AlHMe2 adsorbed on α-cristobalite SiO2(101) with 4.9 single silanols per nm², coverage 0.61 per nm², intact / r2SCAN+rVV10 / shortest bond from adsorbate Al to surface O 1.97 Å / largest adsorption-induced change in Al-H bond length 0.060 Å